Simulation summary

r2SCAN predicts that hafnium(IV) silicate [P21/m, no. 11] (remark: doubtful) has a CBM effective mass of 1.52 mₑ.